Simulation summary

* NaLiCdSiO4 (space group Pmm2): DFT-PBEsol ΔEf -1.82 eV per atom
* PbCd₄Se₅ (space group Imm2): RPBE (remark: doubtful: it includes the strain energy of another functional's geometry) ΔEf -0.51 eV per atom
* VCoSi (space group F4̄3m): SevenNet-l3i5 (machine-learned potential) ΔEf -0.43 eV per atom
* GeSb₂Se₄ (space group R3m), freestanding sheet, 1 layer: DFT (LDA) (remark: doubtful: it includes the strain energy of another functional's geometry) ΔEf -0.17 eV per atom
* rutile TiO₂ (space group P4₂/mnm): DFT-PBEsol (remark: doubtful: it includes the strain energy of another functional's geometry) ΔEf -3.08 eV per atom; vs lab value: formation enthalpy -945 kJ/mol (rutile, 298 K)
* Ti₂CN (space group Pmmn): DFT-PBE (remark: doubtful: it includes the strain energy of another functional's geometry) ΔEf -1.34 eV per atom
* MgInAlO₄ (space group R3m): MACE-MPA-0 (machine-learned potential) ΔEf -2.55 eV per atom
* Fe₃CoNi₂ (space group C2/m): SevenNet-0 (machine-learned potential) ΔEf -0.05 eV per atom
* Al₂B₂P₃N (space group Pm): DFT-PBEsol ΔEf -0.38 eV per atom
* ScAlO3 (space group R3c): DFT (LDA) (remark: doubtful: it includes the strain energy of another functional's geometry) ΔEf -3.66 eV per atom
* ordered Ba₀.₅Sr₀.₂₅Ca₀.₂₅ZrO₃ (space group I4/mmm): SevenNet-0 (machine-learned potential) ΔEf -3.21 eV per atom
* ordered Ta₀.₅Nb₀.₅WTe₄ (space group Pm): DFT-PBEsol ΔEf -0.27 eV per atom
* ZrPtS₂Se₂ (space group Pm): r2SCAN+rVV10 (remark: doubtful: it includes the strain energy of another functional's geometry) ΔEf -1.01 eV per atom
* LaSn2Pb (space group P4/mmm): PET-OMat-S (machine-learned potential) ΔEf -0.53 eV per atom
* ordered In₀.₄Ga₀.₆As (space group R3m): optB88-vdW (remark: doubtful: it includes the strain energy of another functional's geometry) ΔEf -0.25 eV per atom
* ZnSnO3 (space group C2/m): DFT-PBE ΔEf -1.52 eV per atom
* ordered CdSe₀.₂₅S₀.₇₅ (space group P4̄3m): MACE-MPA-0 (machine-learned potential) ΔEf -0.64 eV per atom
* BNbO4 (space group I41/amd): SevenNet-0 (machine-learned potential) ΔEf -2.52 eV per atom
* Al2GaB3N3As3 (space group P-62m): PBE+D3(BJ) ΔEf -0.06 eV per atom
* Co₃AlFe₂ (space group P3̄m1): WC ΔEf -0.26 eV per atom
* Cu₂NiO₄ (space group Imma): DFT-PBEsol (remark: doubtful) ΔEf -0.71 eV per atom
* ordered Mg₀.₂₅Cd₀.₇₅S₀.₃₇₅Se₀.₆₂₅ (space group Cm): DFT-PBE ΔEf -0.79 eV per atom
* K₂PtS₂ (space group Immm): RPBE (remark: doubtful: it includes the strain energy of another functional's geometry) ΔEf -0.82 eV per atom
* InGa3P2Sb2 (space group Cm): DFT-PBE (remark: doubtful: it includes the strain energy of another functional's geometry) ΔEf -0.20 eV per atom